First-principles data

formula & system & theory & remark & result \\
\hline
Si(111), with one F on each top Si atom & etch step (*Si)3Si• + C2F6(g) → (*Si)3SiF + CF3(CF2)(g) (the dangling bond taking F from C2F6), 1.15 nm² cell & r²SCAN+rVV10 & - & ZPE correction to E$_{a}$ (from the adsorbed state) -0.07 eV; ZPE(TS) − ZPE(separated reactants) -0.06 eV; zero-point energy change upon adsorption prior to reaction 0.01 eV; ΔZPE of reaction (separated reactants → separated products) -0.05 eV \\
amorphous SiO$_{2}$ surface with 4.1 OH nm⁻² & etch step (*O)SiF3 + HF(g) → *OH + SiF4(g) (HF breaking the last Si-O back bond, with a neighbouring group of the surface as the proton's relay; once the site has reacted with 1 HF), at a site where one Si atom starts bonded to F at 1.56, F at 1.57, F at 1.57, O at 1.59 Å, 1.45 nm² cell & r²SCAN+rVV10 & one patch of a glass that a learned potential made; one site of one small amorphous model; the saddle covers only a later part of the step; the surface is metastable, as it has a lower form & ZPE correction to E$_{a}$ (from the adsorbed state) -0.07 eV; ZPE(TS) − ZPE(separated reactants) 0.02 eV \\